Y3Rh2Cu (P-3m1) by DFT-r2SCAN → Bader partial charge averaged over Y sites 1.58 e, Bader partial charge averaged over Rh sites -1.83 e, Bader partial charge averaged over Cu sites -1.10 e
Sr6P3F (No. 36) by r2SCAN+rVV10 → Bader partial charge averaged over Sr sites 1.31 e, Bader partial charge averaged over P sites -2.31 e, Bader partial charge averaged over F sites -0.95 e
Ti2Fe3Zn (No. 194) by DFT-r2SCAN → Bader partial charge averaged over Ti sites 1.23 e, Bader partial charge averaged over Fe sites -0.63 e, Bader partial charge averaged over Zn sites -0.57 e
UFe3B2 (P6/mmm) by DFT-r2SCAN → Bader partial charge averaged over U sites 1.22 e, Bader partial charge averaged over Fe sites 0.04 e, Bader partial charge averaged over B sites -0.67 e
Pt3Se2 (R32) by DFT-r2SCAN → Bader partial charge averaged over Pt sites -0.05 e, Bader partial charge averaged over Se sites 0.07 e
SrZn3 (No. 63) by DFT-r2SCAN → Bader partial charge averaged over Sr sites 1.33 e, Bader partial charge averaged over Zn sites -0.44 e
BaPtAuIn (R3m) by DFT-r2SCAN → Bader partial charge averaged over Ba sites 1.34 e, Bader partial charge averaged over Pt sites -1.08 e, Bader partial charge averaged over Au sites -0.82 e, Bader partial charge averaged over In sites 0.56 e
Co4Ir3 (Immm) by DFT-r2SCAN → Bader partial charge averaged over Co sites 0.41 e, Bader partial charge averaged over Ir sites -0.54 e
LaAuGa (Pnma) by DFT-r2SCAN → Bader partial charge averaged over La sites 1.56 e, Bader partial charge averaged over Au sites -1.37 e, Bader partial charge averaged over Ga sites -0.18 e
Ca2Cu2Zn (No. 71) by DFT-r2SCAN → Bader partial charge averaged over Ca sites 1.30 e, Bader partial charge averaged over Cu sites -0.93 e, Bader partial charge averaged over Zn sites -0.74 e
IrTeSe4 (No. 12) by r2SCAN+rVV10 → Bader partial charge averaged over Ir sites 0.28 e, Bader partial charge averaged over Te sites 0.77 e, Bader partial charge averaged over Se sites -0.26 e
TiCrC2 (No. 194) by DFT-r2SCAN → Bader partial charge averaged over Ti sites 1.77 e, Bader partial charge averaged over Cr sites 1.32 e, Bader partial charge averaged over C sites -1.55 e
mackinawite (iron monosulfide) (No. 129) by r2SCAN+rVV10 → Bader partial charge averaged over Fe sites 0.90 e, Bader partial charge averaged over S sites -0.90 e
RbCu2H3 (Cmcm) by DFT-r2SCAN → Bader partial charge averaged over Rb sites 0.80 e, Bader partial charge averaged over Cu sites 0.22 e, Bader partial charge averaged over H sites -0.41 e
Ba4Mn3O7(BO3) (No. 38) by r2SCAN+U → Bader partial charge averaged over Ba sites 1.57 e, Bader partial charge averaged over Mn sites 1.77 e, Bader partial charge averaged over B sites 2.38 e, Bader partial charge averaged over O sites -1.40 e
RbAcMnSe3 (No. 11) by r2SCAN+rVV10 → Bader partial charge averaged over Rb sites 0.82 e, Bader partial charge averaged over Mn sites 1.02 e, Bader partial charge averaged over Ac sites 2.00 e, Bader partial charge averaged over Se sites -1.28 e